DFT results

According to r2SCAN, Ta2Bi2SrO9 [No. 41] has an O 2p orbital occupancy per atom of 5.0 and a centre of gravity of the occupied O 2p states with respect to the top of the valence band of -2.31 eV.
At the r2SCAN+U level, PuBa6O8 [No. 225] shows a mean Bader atomic volume of barium of 25.8 Å3, a mean Bader atomic volume of plutonium of 16.4 Å3 and a mean Bader atomic volume of oxygen of 17.9 Å3.
According to r2SCAN, SrBi2O6Te [No. 146] has an elastic stiffness constant C11 of 90.4 GPa, an elastic stiffness constant C12 of 57.6 GPa, an elastic stiffness constant C13 of 17.3 GPa, an elastic stiffness constant C33 of 19.7 GPa, an elastic stiffness constant C44 of 26.5 GPa and an elastic stiffness constant C14 of -7.3 GPa.
According to r2SCAN shifted to the HSE06 gap, PbFCl-type GdOCl has a RI (long-wavelength limit) of 1.96, an electronic contribution to the dielectric constant of 3.85, a real refractive index (589 nm) of 1.99, a static electronic birefringence of 0.038, a Δn(589 nm) of 0.040 and an Abbe number of 51.